GaNbO4 (space group C2/m), Ga vacancy; HSE06; (+1/+2) CTL above the VBM: 1.08 eV; (+1/+2) CTL below the CBM: 4.04 eV
α-GeTe, Co_{i}; r2SCAN+rVV10 with HSE06 band edges; (-1/+1) CTL above the VBM: 0.33 eV; (-1/+1) CTL below the CBM: 0.39 eV
TaSe2 (space group No. 2); r2SCAN+rVV10; 1L electron affinity: 4.97 eV; net magnetic moment of the monolayer: 0.08 μB per formula unit; overall nucleus-to-nucleus thickness of the 2D sheet: 3.56 Å; relaxation strain of the exfoliated layer: 0.0 %; repeat distance per layer in the bulk: 6.37 Å; shortest interatomic distance between layers: 3.52 Å
alpha-V2O5 (space group No. 59), O_{i}, in the growth that favours it most; r2SCAN+rVV10 with HSE06 band edges (remark: further charges may be stable); formation energy for EF in the middle of the band gap: 1.83 eV
HgZnS2 (space group P-4m2), S on Hg's site; r2SCAN with HSE06 band edges; (+1/+2) CTL above the VBM: 0.03 eV; (+1/+2) CTL below the CBM: 1.50 eV; (0/+1) CTL above the VBM: 0.47 eV; (0/+1) CTL below the CBM: 1.06 eV; (-2/0) CTL above the VBM: 1.43 eV; (-2/0) CTL below the CBM: 0.10 eV
(110)-oriented MnCu7 surface (space group No. 225), terminated by half a plane of Cu, with MnCu3 beneath; r2SCAN; isotropic part of the surface stress tensor (positive for tension): 1.7 N/m
Sb2S3 (space group C2/m), Te on Sb's site, site 4i at 0.01 0 0.29, in the growth that favours it most; r2SCAN+rVV10 with HSE06 band edges; formation energy for EF in the middle of the band gap: 0.74 eV
ScF3 (space group Pm-3m), neutral F vacancy, F-rich; r2SCAN; defect formation energy without geometry optimisation: 6.87 eV; total magnetic moment change ΔM: 1 Bohr magnetons